Computed values

Task: estimate the rev-vdW-DF2//r²SCAN+rVV10 result for SiF4 adsorbed on Si(100)-(2×1), with one OH and one H on each dimer, and every OH on the same side of the row (coverage 0.85 per nm², intact) (remark: not checked against measurements).
Answer: E_ads (negative for stable adsorption) -0.32 eV

Task: estimate the HISS result for F(N)-V(Ga) in GaN (net spin 1 μB at charge 0 and 0 μB at charge -1) (remark: such barriers missed their lab check, and real ones can be far lower).
Answer: classical electron-capture energy barrier from the crossing of the configuration-coordinate curves, initial charge 0 0.59 eV, Marcus electron-capture barrier, q = 0 0.64 eV and Marcus barrier for hole capture in charge state -1 0.52 eV

Q: What does PBEsol ΔSCF on r²SCAN+rVV10 geometries give for an F atom (bonded to Mo; one of 4 alike) of intact adsorbed MoF6 on clean amorphous InGaZnO4 (coverage 0.86 per nm²) (remark: not checked against measurements; one small patch, and a learned potential made the glass; partly dissociated, with a bond stretched by over 18%; a bond of the surface opens; less sure, as electrons probably drifted into a level that the hole pulls down)?
A: The F 1s binding energy shift relative to F bonded to Mo in gas-phase MoF6 is -2.13 eV.

Task: estimate the r²SCAN + Boltzmann transport with a constant relaxation time result for Nb3Si2 (P4/mbm) (r2SCAN structure) (remark: this method missed its lab check on Hall coefficients for a constant mean free path).
Answer: ordinary R_H at 295 K (H ∥ a, low-field limit, negative if electron-like) -4.23 ×10⁻¹⁰ m³/C, R_H (ordinary, B → 0, B ∥ c, T = 295 K, negative if electron-like) -5.63 ×10⁻¹⁰ m³/C and low-field ordinary Hall constant at 295 K, averaged over field directions (positive if hole-like) -4.69 ×10⁻¹⁰ m³/C

Task: estimate the one-shot HSE06 on r²SCAN+rVV10 orbitals and geometries result for a free-standing (100) film of 6 cation layers cut from non-polar orthorhombic (Pbcn) HfO2 (indexed on a 4.9 × 5.7 × 5.2 Å cell, with 1 H2O taken up on each face per 30 Å² cell) (remark: this method missed its lab check; sensitive to the arrangement of H; the k-mesh can miss a band edge).
Answer: ionisation potential from the bulk valence band maximum averaged over the two faces 8.26 eV

Q: What does r2SCAN give for wurtzite ZnO with Mg on 58.3% of the cation sites (stress-free, one quasi-random Mg28Zn20O48 cell, lowest unconstrained path found for polarization reversal in 48 formula units) (remark: not checked against measurements; its saddle is one of uniform reversal)?
A: The transition-state energy for polarization switching, relative to the initial polar state is 29.2 meV per formula unit.

Task: estimate the PBEsol result for P(Ir) in Ir (Fm-3m) (remark: not checked against measurements).
Answer: formation energy relative to the most stable P site 0.00 eV

Q: What does transition-state theory on ωB97M-V//r²SCAN+rVV10 give for MoO2Cl2 adsorbed on a full inhibitor layer of benzotriazole (bound by benzotriazole + NH2* → C6H4N3* + NH3; 3.4 per nm²) on a-Si3N4 slab terminated by NH2 (4.3 nm⁻²) and NH (4.3 nm⁻²) (1.16 nm² cell, gas at 10 Pa) (remark: not checked against measurements; one patch of a glass that a learned potential made; the slab has a lower form; with estimated vibrations)?
A: The log10 of the equilibrium fractional coverage by the intact molecule at 400 °C, ignoring reactions is -6.9.